First-principles data

[DFT (PBEsol)] MnPtNi (P3m1, no. 156) (remark: not the ground state): mean Fermi velocity = 3.036 10⁵ m/s, spin polarisation near the Fermi level = -7.93 %, largest spin moment on one atom = 3.344 μB, Drude plasma energy (mean over directions) = 5.679 eV, Drude plasma energy (in the basal plane) = 5.995 eV, Drude plasma energy (along c) = 4.990 eV
[DFT (PBE)] AuIn (Pm-3m) (remark: doubtful): mean Fermi velocity = 10.09 10⁵ m/s
[DFT-LDA] MoAg (R-3m, no. 166) (remark: doubtful): mean Fermi velocity = 6.082 10⁵ m/s
[DFT (PBEsol)] cubic NbN (remark: doubtful): mean Fermi velocity = 8.458 10⁵ m/s
[SCAN] face-centered cubic Ag: mean Fermi velocity = 14.75 10⁵ m/s
[DFT (PBE)] Ag2Hg (P6/mmm), on the lattice of Ag2Bi (remark: doubtful): mean Fermi velocity = 10.26 10⁵ m/s
[DFT (PBE)] In2AgSn (P-3m1, no. 164), constrained to the In2CuSn lattice (remark: doubtful): mean Fermi velocity = 9.009 10⁵ m/s
[TPSS] InGaNSb (R3m, no. 160) (remark: doubtful): mean Fermi velocity = 4.624 10⁵ m/s